1. RuCu2Al (space group P-3m1), at the lattice parameters of AgCu2Al: GGA-PBEsol ρ0 × λ (∥ c) 10.63 10⁻¹⁶ Ω m²
2. hcp Re (space group P63/mmc), +2.4% biaxial strain in the (0001) plane: GGA-PBEsol ρ0 × λ (∥ c) 4.777 10⁻¹⁶ Ω m², strain energy 36.52 meV atom⁻¹, average in-plane stress (σxx + σyy)/2 (tensile > 0) 15.93 GPa
3. hcp Mg: r2SCAN meta-GGA ρ0 × λ (∥ c) 9.639 10⁻¹⁶ Ω m²
4. SrZn5 (space group P6/mmm), at the lattice parameters of LaZn5: GGA-PBEsol ρ0 × λ (∥ c) 11.10 10⁻¹⁶ Ω m²
5. LaCu2Si2 (space group I4/mmm): GGA-PBEsol ρ0 × λ (∥ c) 14.42 10⁻¹⁶ Ω m²
6. tetragonal HfH2, biaxially strained by +1.6% in the (001) plane: DFT-LDA ρ0 × λ (∥ c) 18.18 10⁻¹⁶ Ω m², strain energy 2.573 meV atom⁻¹, average in-plane stress (σxx + σyy)/2 (tensile > 0) 3.295 GPa
7. L10 NiCu (space group P4/mmm): GGA-PBEsol ρ0 × λ (∥ c) 8.604 10⁻¹⁶ Ω m²
8. TaMo (space group P4/nmm), superlattice, 2/2 stacking: GGA-PBEsol ρ0 × λ (∥ c) 7.810 10⁻¹⁶ Ω m²
9. Ni3PdIn2 (space group P-6m2): r2SCAN meta-GGA ρ0 × λ (∥ c) 15.57 10⁻¹⁶ Ω m²
10. AlB2-type TiB2 (space group P6/mmm), -1.5% biaxial strain in the (0001) plane: GGA-PBEsol ρ0 × λ (∥ c) 26.80 10⁻¹⁶ Ω m², strain energy 8.369 meV atom⁻¹, average in-plane stress (σxx + σyy)/2 (tensile > 0) -11.04 GPa
11. Si2N (space group P42/mnm): GGA-PBEsol ρ0 × λ (∥ c) 10.77 10⁻¹⁶ Ω m²
12. hcp Ba (space group P63/mmc): r2SCAN meta-GGA ρ0 × λ (∥ c) 29.97 10⁻¹⁶ Ω m², E − E_bcc 34.22 meV atom⁻¹
13. Y2B (space group R-3m): r2SCAN meta-GGA ρ0 × λ (∥ c) 18.75 10⁻¹⁶ Ω m²
14. ZrVN (space group P4/nmm), at the lattice parameters of TaVN: GGA-PBEsol ρ0 × λ (∥ c) 11.01 10⁻¹⁶ Ω m²
15. TiWCN (space group P4/mmm): r2SCAN meta-GGA ρ0 × λ (∥ c) 5.018 10⁻¹⁶ Ω m²
16. TaTiC2 (space group P4/mmm), superlattice, 1/1 stacking: GGA-PBE ρ0 × λ (∥ c) 9.392 10⁻¹⁶ Ω m²